First-principles data

[HSE06] ZnO, Ir at the Zn position (Ir_Zn), charge 0, spin 3/2, about C3v symmetry, nucleus: Zn with 4 O at 1.96 to 1.98 Å, 3.26 Å from the atom with the most spin, mean of 6 alike: ⁶⁷Zn electric quadrupole coupling e²qQ/h = -3.22 MHz, asymmetry parameter η = 0.17, Voronoi spin population of the atom = 0.008 electrons, local s-channel spin population (PAW-sphere projection) = -0.001 electrons, atomic d spin population ρd (PAW sphere) = 0.004 electrons